Q: What does r2SCAN + T-matrix and Boltzmann transport give for the point defect Mg_C in 4H-carborundum (4H polytype, quasi-cubic (k) C site, charge +2, 2 unpaired electrons, Mg relaxed off the site, no free-carrier scattering, 1e20 defects/cm³, 300 K, relaxation-time approximation) (remark: this method missed its lab check on dopants that give free carriers; the defect's scattering is probably a little low; leaves out scattering by the defect's spin or reorientation; may not be converged in the phonon mesh)?
A: The phonon frequency (below which 50% of the heat is carried) is 2.4 THz and the phonon mean free path (below which 50% of the heat is carried) is 1700 nm.